Simulation summary

Mn2FeCoP2 (manganese iron cobalt phosphide) (Pmc21, orthorhombic) / r2SCAN / nearest neighbours (Co–P) 2.18 Å / nearest neighbours (Fe–P) 2.21 Å / nearest neighbours (Mn–P) 2.49 Å
CaPaF6 (calcium protactinium fluoride) (Fm-3m, cubic) / r2SCAN / nearest neighbours (Pa–F) 2.20 Å / nearest neighbours (Ca–F) 2.25 Å
Bi2B8O15 (P21) / r2SCAN / nearest neighbours (B–O) 1.34 Å / nearest neighbours (Bi–O) 2.13 Å
ThFePN (P4/nmm, tetragonal) / r2SCAN / nearest neighbours (Th–N) 2.32 Å / nearest neighbours (Fe–P) 2.33 Å
C13H15N3O8 (P-1, triclinic) / r2SCAN+rVV10 / nearest neighbours (H–O) 0.97 Å / nearest neighbours (H–N) 1.04 Å / nearest neighbours (C–H) 1.08 Å / nearest neighbours (C–O) 1.23 Å / nearest neighbours (C–N) 1.32 Å / nearest neighbours (C–C) 1.38 Å
MnIn2PuO8 (manganese indium plutonium oxide) (Cmmm, orthorhombic) / r2SCAN / nearest neighbours (Mn–O) 1.88 Å / nearest neighbours (Pu–O) 2.03 Å / nearest neighbours (In–O) 2.10 Å
Cu6AuSn (P-6m2) / r2SCAN / nearest neighbours (Cu–Cu) 2.55 Å / nearest neighbours (Cu–Au) 2.68 Å / nearest neighbours (Cu–Sn) 2.68 Å
intermetallic Ni2CuGa (P4/mmm, tetragonal) / r2SCAN / nearest neighbours (Ni–Cu) 2.49 Å / nearest neighbours (Ni–Ga) 2.49 Å
CeMoO4Cl (P21/c) / r2SCAN+U / nearest neighbours (Mo–O) 1.74 Å / nearest neighbours (Ce–O) 2.48 Å / nearest neighbours (Ce–Cl) 2.98 Å
Ti6TaRh5 (Immm) / r2SCAN / nearest neighbours (Ti–Rh) 2.64 Å / nearest neighbours (Ti–Ta) 2.69 Å
Sr2CuZn3Ge4 (strontium copper zinc germanide) (P-4m2, tetragonal) / r2SCAN / nearest neighbours (Zn–Ge) 2.49 Å / nearest neighbours (Cu–Ge) 2.55 Å / nearest neighbours (Sr–Ge) 3.29 Å
Sn2SiS4 (Cm, monoclinic) / r2SCAN+rVV10 / nearest neighbours (Si–S) 2.10 Å / nearest neighbours (Sn–S) 2.76 Å
MnSeF (P3m1, trigonal) / r2SCAN+rVV10 / nearest neighbours (Mn–F) 2.16 Å / nearest neighbours (Mn–Se) 2.51 Å
intermetallic Sc8Co2Ag (Imm2, orthorhombic) / r2SCAN / nearest neighbours (Sc–Co) 2.53 Å / nearest neighbours (Sc–Ag) 2.67 Å
C9H6AuClN3PS3 (P-1, triclinic) / r2SCAN+rVV10 / nearest neighbours (C–H) 1.08 Å / nearest neighbours (C–N) 1.31 Å / nearest neighbours (C–S) 1.70 Å / nearest neighbours (C–P) 1.80 Å / nearest neighbours (Au–P) 2.21 Å / nearest neighbours (Au–Cl) 2.32 Å
intermetallic LaAg8Ga4 (I4/mmm, tetragonal) / r2SCAN / nearest neighbours (Ga–Ga) 2.66 Å / nearest neighbours (Ag–Ga) 2.72 Å / nearest neighbours (Ag–Ag) 2.82 Å / nearest neighbours (La–Ag) 3.30 Å